Calculated properties

crystal & space group & system & functional & volume [Å³/atom] \\
\hline
Ag$_{3}$Rh$_{3}$Ir$_{6}$Al$_{4}$ & Cm, #8 & at 4 gigapascals & GGA-PBEsol & 14.1 \\